Calculated properties

## orthorhombic (Pca2_1) Hf0.5Zr0.5O2(001) ferroelectric capacitor with Mo(110) electrodes at zero bias, film thickness 8 cation layers, ordered cations, bcc Mo constrained to the film's in-plane lattice, abrupt junctions, one domain, P vs. cubic fluorite, top interface fully Y-substituted in its last cation plane and deficient by 1/2 O per cation of that plane, P toward the bottom electrode
LDA on r2SCAN+rVV10 geometries results
remark: not checked against measurements
top-contact Schottky barrier for electrons minus that of the stoichiometric contact: 1.30 eV

## orthorhombic (Pca2_1) Hf0.5Zr0.5O2(111) ferroelectric capacitor with Ru(0001) electrodes at zero bias, 6 cation planes thick, ordered alloy, hcp Ru strained to fit the film, abrupt single-domain model, polarization counted from cubic fluorite, with 1/4 O removed for each outermost cation at its top interface, polarized toward the top interface
RPBE on r2SCAN+rVV10 geometries results
remark: not checked against measurements
top-contact Schottky barrier for electrons minus that of the stoichiometric contact: -0.14 eV